Simulation summary

compound	symmetry	system	functional	remark	result
C_3≡C• near the diamond(111) interface with SiO2	-	0.7 Å into the diamond from interface 1, total charge +1, reaction: C-H + H on an anion → bare C + H2	HISS	one path at one site in one model; not checked against measurements	forward reaction barrier 3.57 eV; activation energy for the reverse reaction, Ea,r 0.30 eV; energy change of the reaction (products minus reactants) 3.28 eV
amorphous InZnO_x (In/Zn = 5/1)	-	O atom (bonded to 4 In; to 3 In without the defect; 2.90 Å from the defect) at an O vacancy holding one H (charge -1; as H on metal; the missing O was bonded to 4 In; nearest metals In at 1.9 Å, In at 2.0 Å, In at 2.3 Å, In at 2.9 Å and Zn at 3.7 Å)	HSE06 on r2SCAN geometries	such values missed their lab check; a learned potential made the glass; it may ionize in a larger cell; metals trap two of the electrons, and in HSE06 such forms are almost never as stable as charge +1	NQCC C_Q for ¹⁷O 3.76 MHz
gaseous Mo(CO)2(PF3)	-	name: dicarbonyl(trifluorophosphine)molybdenum	G0W0@ωB97X-D3(BJ)//ωB97X-D3(BJ)	not checked against measurements	EB of occupied level 13 (numbered from the HOMO, degenerate levels grouped) 18.0 eV; EB of occupied level 14 (numbered from the HOMO, degenerate levels grouped) 18.5 eV; EB of occupied level 15 (numbered from the HOMO, degenerate levels grouped) 18.7 eV; EB of occupied level 16 (numbered from the HOMO, degenerate levels grouped) 22.0 eV; EB of occupied level 17 (numbered from the HOMO, degenerate levels grouped) 33.5 eV; EB of occupied level 18 (numbered from the HOMO, degenerate levels grouped) 37.6 eV
reaction H2* + F* -> HF* + H* on aluminum/rhodium-terminated RhAl(110) precovered with 9.9 F/nm²	-	1.01 nm² cell	rev-vdW-DF2	this method missed its lab check on clean surfaces' barriers; the layer has a lower arrangement that the search missed; the barrier may be too high, as the path starts above the reactants' lowest state; the surface itself rearranges; the search may have missed a lower arrangement of the layer; may include a further rebuilding of the surface; only an estimate, as no saddle converged; the clean surface's value is doubtful; it binds differently on the clean surface	transition-state destabilization relative to the clean surface, both energies referenced to the gas (positive = less stable) 0.30 eV
4H-SiC	P63mc	S on C's site next to interstitial N, 4H polytype, charge +1, C1 symmetry, atom: the defect's N, with 1 C and 2 Si as neighbours	r2SCAN	-	on-site force constant along the stiffest axis (all other atoms fixed) 65.6 eV/Å²; intermediate principal value of the onsite force-constant tensor Φii (all other atoms clamped) 27.5 eV/Å²; on-site IFC (softest axis, other atoms fixed) 4.29 eV/Å²
cassiterite (tin dioxide)	-	chromium atom occupying a tin lattice site (Cr_Sn), charge +1, spin 1/2, about D2h symmetry, nucleus: Cr with 6 O at 1.89 to 1.90 Å, part of the defect and with the most spin	HSE06	transition-metal guests' couplings missed their lab check; the ground state is unsure; the orbital term is left out, and may be large	isotropic ⁵³Cr hyperfine coupling constant 30.7 MHz; anisotropic hyperfine constant b of ⁵³Cr (A∥ = a + 2b) 25.0 MHz
gas-phase silylation Co(tmeda)Cl2 + SiH2Cl2 → Co(SiHCl2)(tmeda)Cl + HCl	-	tmeda: tetramethylethylenediamine	transition-state theory with Eckart tunneling on ωB97M-V//ωB97X-D3(BJ)	not checked against measurements	log10(k∞/cm³ molecule⁻¹ s⁻¹) at 100 °C -36.2; log10(k∞/cm³ molecule⁻¹ s⁻¹) at 200 °C -31.8; log10(k∞/cm³ molecule⁻¹ s⁻¹) at 300 °C -29.0; log10(k∞/cm³ molecule⁻¹ s⁻¹) at 400 °C -26.9
wurtzite AlN	P63mc	Mg on Al's site next to interstitial H, net spin 1 μB at charge -1 and 0 μB at charge -2	r2SCAN + one-dimensional multiphonon theory with HSE06 coupling	one charge is never the lowest (negative U); the pair isn't bound at some charges; such values missed their lab check badly, and real capture can be far faster	direct MPE electron capture cross section at 300 K (initial charge -1) 2.6e-18 cm²
the gas-phase dissociative electron attachment e⁻ + BF3(thf) → BF3⁻ + THF	-	thf: tetrahydrofuran	CCSD(T)//ωB97X-D3(BJ)	not checked against measurements	0 K thermochemical threshold energy 1.38 eV
amorphous In-Ga-Zn oxide (In:Ga:Zn = 4:2:3)	-	Zn atom (neighbours O at 1.91, 1.95 and 2.09 Å; H at 1.68 Å; nearest metal In at 3.03 Å; 1.68 Å from the defect) at an O vacancy holding one H (charge 0; as H on metal; the missing O was bonded to 1 In, 1 Ga and 2 Zn; nearest metals Zn at 1.8 Å, Ga at 1.9 Å, Zn at 2.1 Å, In at 2.6 Å and Zn at 3.3 Å)	LAK on r2SCAN geometries	a learned potential made the glass; it may ionize in a larger cell; this form is never the stable one in HSE06	site-projected s spin magnetisation (PAW sphere) 0.002 electrons; np↑ − np↓ within the atomic PAW sphere 0.007 electrons; local d spin magnetization in the PAW sphere 0.005 electrons
fluorinated (-111) facet of m-HfO2 carrying 18.3 F per square nanometre	-	reaction Hf(CH3CN)* + CH3CN(g) → Hf(CH3CN)2* at a top Hf atom (originally bonded to 6 F; already out on the surface, 6.3 Å from its lattice site), in a rebuilt form of the surface, 1.31 nm² cell	rev-vdW-DF2//r2SCAN+rVV10	not checked against measurements; the surface has many rebuilt forms, and lower ones may exist; the surface is metastable, as it has a lower form	ΔE_uptake of the ligand -1.53 eV
MgO (magnesium oxide)	-	gallium atom occupying a magnesium lattice site neighboring a titanium atom occupying a magnesium lattice site (Ga_Mg–Ti_Mg), in its lowest form at each charge	HSE06	the supercell may bias an open shell's anisotropy; not checked against measurements	change in charged-state formation energy at EF = VBM, q = +1, hydrostatic ΔV/V = -1.5% 53 meV; change in charged-state formation energy at EF = VBM, q = +1, hydrostatic ΔV/V = +1.5% -49 meV; formation energy relative to the unstrained crystal at -2% biaxial strain in the (001) plane, most stable orientation, defect charge +1, Fermi energy at the valence band edge 121 meV; formation energy relative to the unstrained crystal at +2% biaxial strain in the (001) plane, most stable orientation, defect charge +1, Fermi energy at the valence band edge -69 meV; formation energy at -1% strain under [110] uniaxial stress relative to the unstrained crystal, charge state +1, energetically most favourable orientation, Fermi level at the valence band maximum 44 meV; formation energy at +1% strain under [110] uniaxial stress relative to the unstrained crystal, charge state +1, energetically most favourable orientation, Fermi level at the valence band maximum 5 meV
polar o-Hf0.5Zr0.5O2 co-doped on the cation sublattice with Sr (6.25%) and Ta (12.5%)	-	stress-free, one quasi-random Hf13Zr13Ta4Sr2O64 cell	r2SCAN+rVV10	-	Z*(Ta), mean 6.22 e; Z*(Hf), mean 5.29 e; Z*(Zr), mean 5.35 e; Z*(Sr), mean 2.64 e; Z*(O), mean -2.63 e
clean Ru(0001) surface	-	F atom (bonded to Ti) of intact adsorbed TiF4, coverage 0.99 per nm²	r2SCAN on r2SCAN+rVV10 geometries	-	ground-state QTAIM charge of F -0.63 e; Bader charge of F with the core hole (hole charge included) 0.03 e; adsorbate's uptake of Bader electrons in response to core ionisation (overstates the charge transfer) 0.64
free-standing HfO2 slab (parent phase: monoclinic P21/c, orientation: (-111), cation layers: 6)	-	bare, doped with 2 Y for Hf and 1 O vacancy per 44 Å² cell, dopants in the second cation layer	one-shot HSE06 on r2SCAN+rVV10 orbitals and geometries	the same calculation in r2SCAN+rVV10 missed its lab check; includes a move of the O vacancy to the surface	yttrium segregation energy with respect to the slab center (negative values favor segregation) -0.512 eV per Y
the reaction Pt(MeCp)(CH3)3(g) + 4 chd(g) → Pt(s) + MeCpH(g) + 4 C6H6(g) + 2 H2(g) + 3 CH4(g)	-	MeCpH: 1-methylcyclopentadiene, chd: 1,3-cyclohexadiene	RPBE//rev-vdW-DF2	this method missed its lab check, putting depositions too far uphill	reaction energy (electronic) -4.66 eV; Gibbs free energy change at 200 °C for gaseous reactants and products each at 1 bar -8.02 eV; Gibbs free energy change at 300 °C for gaseous reactants and products each at 1 bar -8.59 eV; Gibbs free energy change at 400 °C for gaseous reactants and products each at 1 bar -9.17 eV
macedonite (lead titanate)	-	platinum atom occupying a titanium lattice site (Pt_Ti)	r2SCAN	-	platinum Bader net charge at a total defect charge of 0 1.66 e; platinum Bader net charge at a total defect charge of -2 0.98 e; platinum Bader net charge at a total defect charge of -4 0.10 e
Cl2 adsorbed on amine-functionalized monoclinic HfO2(001) with bridging NH2 and bridging OH at 3.8 and 3.8 per nm², respectively	-	coverage 0.95 per nm², reacted: split into Cl (on Hf) and Cl (on N), 1 Cl-Cl bond opened	r2SCAN+rVV10	not checked against measurements; the surface is metastable, as it has a lower form; other products may be lower	reactive adsorption energy relative to the gas-phase molecule (negative = exothermic) -1.51 eV
aqueous H2O2–HCl oxidation of the Si–H bond of SiH2(GeH3)–H as a molecular model of SiGe	-	3 further explicit waters, etchant at 1 mol/L, its parts already together, one-step oxidation	ωB97M-V/C-PCM//B3LYP-D4	this method missed its lab check; the change with temperature is unreliable; probably too high, as this functional overestimates saddles with a long O-O bond	log10(k_Eyring/s⁻¹) per bond at 80 °C with 1 mol/L pre-associated etchant -9.6
beta-silicon nitride	-	rhenium atom occupying a silicon lattice site (Re_Si), charge +1, spin 1, about Cs symmetry, nucleus: Re with 4 N at 1.85 to 1.94 Å, part of the defect and with the most spin	DD-PBE0 on HSE06 geometries	transition-metal guests' couplings missed their lab check; the orbital term is left out, and may be large	anisotropic ¹⁸⁷Re hyperfine constant b (A∥ = a + 2b) 72.3 MHz
OH-treated Si dangling bond (N3 back-bonded) near the Si3N4/Al0.25Ga0.75N interface on the polar faces	-	1.0 Å into the amorphous Si3N4 from interface 2, the N face, (000-1), of Al0.25Ga0.75N against Si3N4	HISS	one site in one model; the site was built around H, so may be tight; a lower structure may be missing; not checked against measurements	passivation reaction energy (negative if exothermic) exchanging atoms with O2 molecules and H2 molecules at a Fermi level at mid-gap of Al0.25Ga0.75N -4.22 eV; passivation energy ΔE_pass with H2O as precursor and 1/2 H2 as by-product (negative = exothermic), EF at midgap of Al0.25Ga0.75N -1.46 eV
WO(CH3O)Cl3 + CH3OH → WO(CH3O)2Cl2 + HCl (gas-phase protonolysis)	-	-	ωB97M-V//ωB97X-D3(BJ)	this method missed its lab check on activation energies	ΔH‡(298 K) relative to separated reactants on the singlet surface -12.8 kJ/mol
lone B ad-atom on Ta(110)	-	-	r2SCAN+rVV10	this method missed its lab check on barriers	adatom migration barrier for hopping in the most favourable direction 1.075 eV
a-LaAlO3	-	reaction La-O + H2 → La-H + H-O of one molecule with one La-O bond, at one 2.68 Å bond picked as typical, with the attacked La bonded to 6 O, and the leaving O to 1 Al and 3 La at angles of 92°, 100° and 141° to the bond	r2SCAN+rVV10	a learned potential made the glass; other bonds change too	zero-point contribution to the precursor-state energy (referenced to the gas-phase molecule and pristine glass) 0.20 eV
Zn on Hf's site near the interface of amorphous HfO2 on amorphous InGa3Zn2O8	-	5.6 Å into the amorphous HfO2 from interface 2, at a site bonded to 7 O	HSE06	one site in one model; includes a wider rearrangement of the stack; involves a charge at which the stack's own anions bond to each other; not converged with the cell's size; this method missed its lab check	effective U for charge state +1 -0.76 eV; effective U for charge state 0 1.04 eV; effective U for charge state -1 -0.43 eV
an extra N atom in amorphous Ta50C25N25	-	in one cell, at the highest saddle of the easiest endless path, with nearby atoms Ta 2.01, C 2.06, Ta 2.09, Ta 2.13 Å away	r2SCAN	a learned potential made the glass; no mode is imaginary here, as the unstable one also moves the host	ν_min of the three N modes (host fixed) 169 cm⁻¹; frequency of the second-lowest of the three nitrogen vibrational modes with the host held fixed 459 cm⁻¹; vibrational frequency ν_max of N (highest of 3 modes, fixed host) 612 cm⁻¹
GaN (gallium nitride)	-	germanium atom occupying a gallium lattice site neighboring a nitrogen self-interstitial (Ge_Ga–N_i), charge +1, spin 1/2, about C1 symmetry, nucleus: Ga with 4 N at 1.91 to 1.94 Å, 2.64 Å from the atom with the most spin	DD-PBE0 on HSE06 geometries	-	⁶⁹Ga nuclear quadrupole coupling eQV_zz/h 28.7 MHz; net unpaired spin inside the atomic Voronoi polyhedron 0.017 electrons
isolated Al adatom at a close-packed step edge of W(110)	-	-	r2SCAN+rVV10	the slab's magnetism may be an artefact	total-energy difference, adatom at the base of the step minus adatom on the terrace -0.767 eV
InP (indium phosphide)	F-43m, no. 216	periodically ordered alloy containing 1 B_In per 8 In lattice sites, neutral In7BP8 cell of symmetry F-43m, in tension along [111], other stresses relaxed	r2SCAN	-	dilatation at 1% applied strain in tension 0.6 %; dilatation at 2.5% applied strain in tension 1.4 %; dilatation at 3.8% applied strain in tension 2.1 %; dilatation at 4.4% applied strain in tension 2.5 %; dilatation at 5% applied strain in tension 2.9 %
bare CoSi2(111), ending in a Si-Co-Si trilayer	-	intact adsorbed SiH3(NMe2), coverage 0.91 per nm²	r2SCAN on r2SCAN+rVV10 geometries	at best metastable, as a reacted form is lower	work function of the adsorbate-covered surface 4.04 eV
AlN (P63mc) with Te on 6.25% of the N sites (3.0×10²¹ cm⁻³)	-	periodic array of neutral dopants, at the undoped r2SCAN lattice, no spin-orbit coupling	HSE06 on r2SCAN geometries	not checked against measurements; the structure may be peculiar to so small a cell	calculated mean energy of the lowest majority-spin Te p level in the gap (above the valence band edge) 0.080 eV; calculated bottom of the lowest majority-spin Te p level in the gap (above the valence band edge) -0.080 eV; calculated top of the lowest majority-spin Te p level in the gap (above the valence band edge) 0.25 eV; filling of the lowest majority-spin Te p level in the gap 100 %; share on Te of the lowest majority-spin Te p level in the gap 44 %
aqueous OH⁻ etching of the Si–Si bond in SiF3-SiH2PH2, a cluster model of P-doped Si	-	3 further explicit waters, etchant at 1 mol/L, associative path	r2SCAN-D4/SMD//B3LYP-D4	this method missed its lab check	free energy of intermediate 1 (adduct) at 25 °C with respect to the separated reactants -65.2 kJ/mol; Gibbs free energy ΔG at 25 °C of the second transition state, in which the Si–Si bond breaks, referenced to infinitely separated reactants -0.3 kJ/mol; Gibbs free energy change at 25 °C from the separated reactants to the second intermediate, with the bond broken and a new group bonded to the central atom -17.7 kJ/mol; Gibbs free energy of the product complex relative to the separated reactants at 25 °C -170.8 kJ/mol